First-principles data

Cs2SO4 (space group Pnma) was studied in r²SCAN, where its specific heat cv at 298 K equals 0.353 J/g·K. Within r2SCAN+U, Zn2V3O8 (space group P1) is found to have a specific heat cv at 298 K of 0.585 J/g·K. VMnSbO6 (space group No. 60) was studied in r2SCAN+U, where its specific heat cv at 298 K equals 0.505 J/g·K. Within r²SCAN, Ag3PO4 (space group No. 161) is found to have a specific heat cv at 298 K of 0.367 J/g·K. Ti3O3N2 (space group No. 63) was studied in r²SCAN, where its specific heat cv at 298 K equals 0.653 J/g·K. MoCaSbO6 (space group No. 15) was studied in r2SCAN+U, where its specific heat cv at 298 K equals 0.475 J/g·K. Within r²SCAN, ZrCuSiAs-type ZnLaAsO is found to have a specific heat cv at 298 K of 0.308 J/g·K. Within r2SCAN+rVV10, Bi3ScS6 (space group P21/m) is found to have a specific heat cv at 298 K of 0.270 J/g·K. Within r²SCAN, ScMgCuSe3 (space group No. 63) is found to have a specific heat cv at 298 K of 0.387 J/g·K. Y2MgZrO6 (space group P21/c) was studied in r²SCAN, where its specific heat cv at 298 K equals 0.503 J/g·K. CaBa3F8 (space group No. 139) was studied in r²SCAN, where its specific heat cv at 298 K equals 0.456 J/g·K. Within r²SCAN, RbPO2F2 (space group Pnma) is found to have a specific heat cv at 298 K of 0.588 J/g·K. Within r2SCAN+rVV10, C4H5LiO6 (space group P21) is found to have a specific heat cv at 298 K of 1.10 J/g·K. HfGeTe4 (space group Cmc21) was studied in r2SCAN+rVV10, where its specific heat cv at 298 K equals 0.190 J/g·K. Within r²SCAN, BeCdS2 (space group No. 26) is found to have a specific heat cv at 298 K of 0.454 J/g·K. GaScAg2Se4 (space group No. 82) was studied in r2SCAN+rVV10, where its specific heat cv at 298 K equals 0.293 J/g·K.